| Crystal | Symmetry | System | Method | Remark | ²⁷Al isotropic hyperfine coupling constant [MHz] | ²⁷Al anisotropic hyperfine constant b (A∥ = a + 2b) [MHz] |
|---|---|---|---|---|---|---|
| α-alumina | R3̄c, no. 167 | C(O)-C(O) pair, charge +1, spin 1/2, about C1 symmetry, nucleus: Al with 5 O at 1.84 to 2.02 Å and 1 C at 2.10 Å, 3.0 Å from the atom with the most spin | r2SCAN on HSE06 geometries | the isotropic part lacks core polarization | 165 | 11.2 |
| 2H-aluminum nitride | - | V(N)-Ge(Al) pair, charge +1, spin 1/2, about Cs symmetry, nucleus: Al with 3 N at 1.86 to 1.87 Å, 3.14 Å from the atom with the most spin | DD-PBE0 on HSE06 geometries | the isotropic part lacks core polarization | 69.8 | 8.69 |